Calculated properties

Mg$_2$PdSn$_2$ in I4$_1$/amd / PET-OMAD-S (machine-learned potential) / volume 21.3 A^3/atom
Ti$_3$SnO in Cmcm / PBEsol / volume 14.5 A^3/atom
MgZn$_2$HgSTe$_3$ in Amm2 / r2SCAN / volume 29.0 A^3/atom
Sr2Ni2SnGe3 in Cm / SevenNet-0 (machine-learned potential) / volume 21.4 A^3/atom
Y$_2$Ni$_2$Al$_3$Ga in Cm / r2SCAN+rVV10 / volume 17.4 A^3/atom
Hf5Ti3C2N4 in P1 / PBEsol / volume 12.4 A^3/atom
Cr2TiHf2N5 in Imm2 / r2SCAN / volume 10.2 A^3/atom
ScIn$_2$AlGaN$_5$ in Cm / r2SCAN+SOC / volume 13.3 A^3/atom
NbAg in Pm-3m / WC / volume 17.4 A^3/atom
TiTaSb in I4/mmm / PBEsol / volume 19.0 A^3/atom
Fe$_3$Ni$_7$ in C2/m / PBEsol / volume 10.6 A^3/atom
HfTaAu in P4/nmm / PBEsol / volume 18.4 A^3/atom